r2SCAN on PBEsol geometries gives amorphous-phase Ru36Ta54N10 (melt-quenched) (remark: a learned potential made the glass) an estimated proportion of the projected density of states (PDOS) at EF due to Ru of 43 %, an estimated proportion of the projected density of states (PDOS) at EF due to Ta of 56 % and an estimated proportion of the projected density of states (PDOS) at EF due to N of 1 %. PBEsol on HSE06 geometries predicts that the Ge_Si–S_Si complex in diamond cubic silicon (charge +1, spin 1/2, about C3v symmetry, nucleus: Si with 4 Si at 2.35 to 2.36 Å, 7.97 Å from the atom with the most spin, mean of 3 alike) has a Voronoi spin population of the atom of 0.008 electrons. DFT-HSE06 predicts that P on Si's site next to Y on Hf's site in HfSiO4 (space group I41/amd) (charge -1, spin 1/2, about C1 symmetry, nucleus: Hf with 8 O at 2.08 to 2.28 Å, 3.45 Å from the atom with the most spin) (remark: this charge is never the stable one; the isotropic part lacks core polarization) has a Hf-177 isotropic HFCC of -7.05 MHz and an axial part (A∥ − A_iso)/2 of the ¹⁷⁷Hf hyperfine tensor of 0.27 MHz. DFT-PBEsol predicts that the band of the wag of NH2 bonded to Mo and N (one mode per cell) at the reacting site after the step N2H4 → NHNH2* + H* (N2H4 dissociates at a bond to H) on Mo(110) with 0.5 ML O in threefold hollows, (2×1) (1.1 nm² cell) (remark: not checked against measurements; the product may have lower forms) has a surface-normal component of the infrared intensity per cell of 10 km/mol. RPBE on r2SCAN geometries gives [0001](11-20) slip in CoSn (space group P6/mmm) (between atomic planes 1.31 Å apart) (remark: not checked against measurements; a lower, probably false magnetic state was set aside) a γ_usf with in-plane atomic positions held fixed and relaxation along the plane normal of 1839 mJ/m². r2SCAN with HSE06 band edges gives Si_O in rutile germania (space group P4_2/mnm) (remark: an unsure finite-size correction) a ZPL energy for electron capture by the +6 charge state of 2.18 eV, a reorganization energy for electron capture by the q = +6 defect of 0.96 eV, a ⟨ħω⟩ (e⁻ capture, initial q = +6) of 46 meV, a lower bound to the Huang-Rhys S factor for electron capture at a centre in charge state +6 of 20.9, a configuration-coordinate crossing-point barrier for electron capture by the +6 charge state of 0.39 eV and a 300 K emission peak width (FWHM) for capture of a CBM electron by the +6 charge state of 0.58 eV. rev-vdW-DF2 gives an ordered monolayer of the sulfonic acid C18H38O3S (R-SO3H → RSO3* + ½ H2, R = octadecyl) on clean Pt(111) single-crystal surface (4.28 molecules per nm², 2 per cell) (remark: includes a rearrangement of the surface) a number of gauche defects in the chains of 0 per cell, an average number of bonds to the surface of 2.5 per molecule and an average O–Pt bond length (molecule–surface) of 2.23 angstrom. DFT-HSE06 predicts that C on O's site next to F on O's site in HfZrO4 (space group Pc) (polar orthorhombic phase, Hf and Zr in alternate (001) planes, charge 0, spin 1/2, on the O site with 1 Hf and 2 Zr at a mean 2.11 Å and the O site with 2 Hf and 2 Zr at a mean 2.19 Å, about C1 symmetry, nucleus: F with 2 Zr at 2.20 to 2.28 Å, 1 Hf at 2.26 Å and 1 O at 2.44 Å, part of the defect, 2.82 Å from the atom with the most spin) (remark: this charge is never the stable one) has a Voronoi spin population of the atom of 0.001 electrons. DD-RSH-CAM gives interstitial Pt in α-As2Te3 (space group C2/m) a d_min(Pt–As), q = +3 of 2.46 angstrom, a d_min(Pt–As), q = +2 of 2.45 angstrom, a d_min(Pt–As), q = +1 of 2.45 angstrom and a d_min(Pt–As), q = 0 of 2.45 angstrom. optB88-vdW on rev-vdW-DF2 geometries predicts that an ordered monolayer of the carboxylic acid C7H5F9O2 (R-COOH → RCOO* + ½ H2, R = 1H,1H,2H,2H-perfluorohexyl) on clean (100) facet of TiN (2.8 molecules per nm², 1 per cell) (remark: this kind of calculation missed its lab check; such changes were mostly too negative; noisy by about 0.05 eV) has a work function shift relative to the uncoated surface of 0.77 eV. LAK on r2SCAN geometries predicts that an In atom (bonded to 5 O; 2.69 Å from the defect) at interstitial H (charge +1; as a hydroxyl; nearest metals Ga at 2.5 Å, In at 2.6 Å, In at 2.7 Å, Ga at 2.9 Å and Zn at 3.0 Å) in a-InGaZnO (In:Ga:Zn = 1:1:2) (remark: such values missed their lab check, which had only other elements; a learned potential made the glass) has a ¹¹⁵In nuclear quadrupole coupling constant (C_Q) of -243 MHz. DFT-PBEsol predicts that Ti diffusing along the (10-12)[1-210] STGB of hcp Ru (remark: the same calculation in r2SCAN missed its lab check; may depend on the cell's width) has a migration activation energy Em of interstitial(cy) Ti parallel to [10-1-1] of 1.43 eV. PBEsol ΔSCF on r2SCAN+rVV10 geometries gives a surface Zr atom (bonded to 6 O, and to N of the adsorbate; 1.2 Å below the adsorbate-free surface's top heavy atom) beside the adsorbed product of the step O-Zr(C5H5)(NMe2)2* → O-Zr(C5H5)(NMeCH2)* + HNMe2 (earlier: ZrCp(NMe2)3 binds at O-H and loses NMe2 as HNMe2) on OH-terminated m-ZrO2(-111) (4.5 bridging OH nm⁻²) (coverage 0.75 per nm²) (remark: its lab check passed, but had no case like this; its calibration, in a metal, may not carry over; the product may have lower forms; less sure, as electrons probably drifted into a level that the hole pulls down; less sure for a transition metal in a compound) a Zr 3d5/2 core-level binding energy (CLBE, from the surface's pre-adsorption vacuum level, aligned to one measured peak) of 185.79 eV. G0W0@ωB97X-D3(BJ)//ωB97X-D3(BJ) predicts that gaseous P(OH)3 (name: trihydroxyphosphine) has a binding energy of the occupied level numbered 7 from the HOMO, degenerate sets counted once of 18.3 eV and a binding energy of the occupied level numbered 8 from the HOMO, degenerate sets counted once of 18.8 eV. DFT-HSE06 predicts that B on Si's site near the interface of SiO2 on the polar faces of 4H-SiC (1.5 Å into the amorphous SiO2 from interface 2, the C face, (000-1), of 4H-SiC against SiO2, at a site bonded to 1 C + 3 O) (remark: one site in one model; this method missed its lab check; includes rebonding) has a ΔQ (+1/0) of 5.4 amu^½ Å. PBEsol on r2SCAN geometries gives an extra Ni atom in amorphous Ni50Ta50 (relaxed from the largest voids, mean over sites) (remark: not checked against measurements; a learned potential made the glass) a dissolution energy relative to bulk Ni of -0.12 eV. DFT-r2SCAN predicts that an O atom (bonded to 2 In and 1 Ga; 3.84 Å from the defect) at an O vacancy (charge 0; the missing O was bonded to 4 In; nearest metals In at 1.8 Å, In at 1.9 Å, In at 2.4 Å, In at 2.5 Å and Ga at 3.5 Å) in amorphous In-Ga-O with In:Ga = 2:1 (remark: not checked against measurements; a learned potential made the glass; with the core hole its sign may differ) has an initial-state O 1s core-level shift (CLS) from the mean O binding energy in the defect-free film of -0.25 eV and an O 1s BE shift (initial state only, same atom, defective minus pristine) of 0.04 eV. r2SCAN+rVV10//rev-vdW-DF2 predicts that the reaction Mo(CH3C(CH2)(CH3)N)((CH3)3CN)* → Mo((CH3)3CN)* + CH3C(CH2)(CH3)N* on Si-terminated Mo5Si3(110) (remark: this method puts whole depositions too far uphill) has a ΔrE for separately adsorbed species of 0.51 eV. r2SCAN+rVV10//rev-vdW-DF2 predicts that the surface reaction CNH2_ads → CNH_ads + H_ads on CoSi2(110), Co/Si termination (remark: the same calculation in rev-vdW-DF2 missed its lab check) has an energy barrier for the surface reaction from the adsorbed initial state of 1.03 eV. harmonic transition-state theory on RPBE//rev-vdW-DF2 predicts that the reaction Ti(CH3)Cl3* → Ti(CH3)Cl2* + Cl* on Al-terminated γ-TiAl(110) precovered with 8.8 Cl per nm² (1.37 nm² cell) (remark: the surface itself rearranges; counts from the reactant's rearranged layer; the top may be too high, as its layer is in a higher form than the reactant's; the search may have missed a lower arrangement of the layer; may include a further rebuilding of the surface; the layer is metastable; only an estimate, as no saddle converged; may be too fast, as any rise to the separated fragments isn't counted) has a log10 of the reactive sticking coefficient at 300 °C, neglecting site blocking by the layer of -50.2. DFT-r2SCAN gives the C_Si–F_C complex in 4H-silicon carbide (on the hexagonal site of Si and the quasi-cubic site of C, net spin 0 μB at charge +1 and 1 μB at charge 0) (remark: may be a broken-symmetry spin state; such energies were too low in their lab check) a classical (Franck-Condon) emission energy for radiative electron capture at charge +1 of 0.30 eV, an E_opt (vertical), electron photoionization to the conduction band from charge 0 of 1.63 eV, a vertical emission energy for radiative hole capture at charge state 0 of 0.98 eV and a vertical photoionization energy for hole emission from charge state +1 of 2.31 eV. PBEsol on r2SCAN+rVV10 geometries gives a free-standing (110)-cut membrane of rutile-structured TiO2 (P42/mnm) comprising 6 cationic layers (2×1 cell, bare, doped with 2 Y for Ti and 1 O vacancy per 38 Å² cell, dopants in the second cation layer) (remark: the same calculation in r2SCAN+rVV10 missed its lab check) a segregation energy ΔE_seg (zero for Y at the film centre, negative = more stable) of -0.229 eV per Y. TASK on r2SCAN+rVV10 geometries predicts that a slab of Pca2_1 Hf0.5Zr0.5O2(001) in contact on both sides with the Si face of short-circuited CoSi2(001) electrodes (8 cation planes thick, ordered alloy, fluorite-type CoSi2 strained to fit the film, abrupt single-domain model, polarization counted from cubic fluorite, with 1/2 H added for each outermost cation at its top interface, polarized toward the top interface) (remark: the same calculation in HSE06 missed its lab check; the electrode is strained by up to 5.1%) has an electron injection barrier at the electrode from which the polarization points away of 1.80 eV, an electron injection barrier at the electrode to which the polarization points of 1.25 eV, a p-type Schottky barrier with polarisation pointing away from the interface of 3.52 eV and a p-type Schottky barrier with polarisation pointing towards the interface of 4.07 eV. binary-encounter-Bethe (BEB) theory on G0W0 levels//ωB97X-D3(BJ) predicts that gaseous SbCl2(OMe) (name: dichloro(methoxo)antimony) (remark: not checked against measurements) has an electron collisional ionisation rate coefficient in a Maxwellian plasma with kT_e = 2 eV of 3.1e-16 m³/s, an electron collisional ionisation rate coefficient in a Maxwellian plasma with kT_e = 3 eV of 3e-15 m³/s, an electron collisional ionisation rate coefficient in a Maxwellian plasma with kT_e = 5 eV of 2.1e-14 m³/s and an electron collisional ionisation rate coefficient in a Maxwellian plasma with kT_e = 10 eV of 1.1e-13 m³/s.